Task: estimate the HSE06 hybrid DFT result for Lu2ScF9 (R-3).
Answer: calculated energy band gap 8.50 eV